Computed values

compound, symmetry, case, method, remark, result
K2NiF4-type Ca2GeO4, I4/mmm, Ni on Ge's site, r2SCAN with HSE06 band edges, further charges may be stable, zero-phonon line (ZPL) for hole capture at q = -2 2.63 eV; lattice relaxation energy for hole capture by the -2 charge state 1.10 eV; average vibrational quantum for hole capture by a center of charge -2 73 meV; lower bound to the Huang-Rhys S factor for hole capture at a centre in charge state -2 15.2; classical barrier height Eb for nonradiative h⁺ capture at q = -2 0.52 eV; emission maximum assuming radiative hole capture by a center of charge -2 1.52 eV
ZnSe2O5, #60, "missing O atom (VO), 8d: 0.2, 0.21, 0.16", r2SCAN with HSE06 band edges, further charges may be stable, no-phonon line energy for electron trapping by the defect in charge state +1 2.67 eV; lattice relaxation energy for electron capture by the +1 charge state 0.76 eV; average phonon energy ⟨ħω⟩ for electron trapping at a defect of charge +1 67 meV; lower bound on the Huang–Rhys factor S for electron capture in charge state +1 11.5; classical activation energy for non-radiative electron capture by a centre of charge +1 1.19 eV; emission maximum assuming radiative electron capture by a center of charge +1 1.91 eV